First-principles data

C4H3Cl2NS (P21/c) (at 1.5 GPa) was studied in HSE06+D3(BJ), where its effective mass of electrons equals 1.48 m₀.
K3BiAs6Se12 (P-3) (+1% uniaxial strain along [1-100]) was studied in PBEsol, where its effective mass of electrons equals 0.30 m₀.
Within LDA, monoclinic C$_{5}$FeO$_{5}$ (C2/c) (+2% biaxial strain in the (001) plane) is found to have an effective mass of electrons of 5.05 m₀.
spinel Mg$_{2}$GeO$_{4}$ (at 7.5 GPa) was studied in PBEsol, where its effective mass of electrons equals 0.34 m₀.
cubic Tl$_{2}$RbAsF$_{6}$ (Fm-3m) was studied in PBEsol, where its effective mass of electrons equals 0.74 m₀.
hexagonal SnZnSSe (P6$_{3}$mc) was studied in HSE06, where its effective mass of electrons equals 0.75 m₀.
Within r2SCAN, triclinic InC$_{4}$O$_{2}$F$_{2}$ (P-1) is found to have an effective mass of electrons of 0.79 m₀.
tetragonal KLaSn$_{2}$O$_{6}$ (P4/mmm) (-2.4% uniaxial strain along [100]) was studied in PBEsol, where its effective mass of electrons equals 0.22 m₀.
Within r2SCAN, rhombohedral Pb$_{3}$CdSe$_{2}$Te$_{2}$ (R-3m) (+1.5% biaxial strain in the (11-20) plane) is found to have an effective mass of electrons of 0.17 m₀.
Within PBEsol, orthorhombic ZnP$_{2}$ (Pna2$_{1}$) is found to have an effective mass of electrons of 0.48 m₀.
trigonal ordered LiTaSe$_{0.5}$Te$_{1.5}$ (P3m1) was studied in TASK, where its effective mass of electrons equals 0.39 m₀.
rhombohedral BiFeO$_{3}$ (R3c) (-2% biaxial strain in the (11-20) plane) was studied in PBEsol, where its effective mass of electrons equals 2.61 m₀.
Within mTASK, normal spinel Mg2SnO4 (Fd-3m) is found to have an effective mass of electrons of 0.36 m₀.
rhombohedral Lu$_{5}$CuSe$_{6}$S$_{2}$ (R3m) was studied in PBEsol, where its effective mass of electrons equals 0.43 m₀.
Within WC, InAlSe2 (I-42d) (at 2 GPa) is found to have an effective mass of electrons of 0.30 m₀.
Within WC, CsHBr2 (I4/mcm) is found to have an effective mass of electrons of 0.33 m₀.